Computed values

crystal	space group	functional	remark	magnetic moment per atom [μ_B/atom]
B2 ScRu	Pm-3m	DFT (PBEsol)	-	0.0
LiCa₄Sb₃O	I4/mcm, No. 140	r2SCAN+rVV10	-	0.0
scacchite (MnCl2)	R-3m	r2SCAN+U+rVV10	-	0.0
BaAl(BO3)F2	P-62c	r2SCAN meta-GGA	-	0.0
RbSrAs	P4/nmm, No. 129	r2SCAN meta-GGA	-	0.0
Pt2MnAl	I4/mmm	r2SCAN meta-GGA	-	1.1
MnFe₄Co₅	P4/m, No. 83	r2SCAN meta-GGA	-	2.4
HoSF	P4/nmm, No. 129	r2SCAN meta-GGA	4f moments left out	0.0
Sr2Mn3FeAs4	P3m1	DFT (PBE)	-	0.1
MnFe₆PtN₂	Fm3̄m, No. 225	r2SCAN meta-GGA	-	2.0
BaZn(CO₃)₂	R3̄c, No. 167	r2SCAN meta-GGA	-	0.0
LiYMn₂Si₂	P4mm, No. 99	r2SCAN meta-GGA	-	0.0
ordered MnAs₀.₅P₀.₅	R3m, No. 160	r2SCAN meta-GGA	the magnetic order is undecided	0.0
LaMnFeO₆	P312, No. 149	r2SCAN+U	-	0.0
BaGdFe₂O₅	P4/mmm, No. 123	r2SCAN meta-GGA	-	0.0
NdCrAsO	P4/nmm, No. 129	r2SCAN meta-GGA	4f moments left out	0.0
Mo₂Ni₃Si	P6₃/mmc, No. 194	r2SCAN meta-GGA	the magnetic order is undecided	0.2